Formula & Space group & System & Theory & Remark & Activation energy of diffusion at a fixed vacancy concentration [eV] \\
\hline
Ni$_2$Al$_3$ & P-3m1 & titanium diffusing by the vacancy mechanism, Al-site substitutional–vacancy pair, vacancy also on the Al site & optB86b-vdW on r2SCAN geometries & the same calculation in r2SCAN missed its lab check; an upper bound & 0.54 \\
TaSi2 & P6222 & Nb migration by the vacancy mechanism, on Ta's site, paired with a vacancy of Ta & optB86b-vdW on r2SCAN geometries & the same calculation in r2SCAN missed its lab check; an upper bound & 5.37 \\
RhAl & Pm-3m & tantalum diffusing by the vacancy mechanism, Al-site substitutional–vacancy pair, vacancy also on the Al site & PBEsol on r2SCAN geometries & the same calculation in r2SCAN missed its lab check; may not be converged with the cell's size & 3.15 \\
WSi$_2$ & I4/mmm & iron diffusing by the vacancy mechanism, W-site substitutional–vacancy pair, vacancy also on the W site & DFT (r2SCAN) & this method missed its lab check; may not be converged with the cell's size; an upper bound & 6.99 \\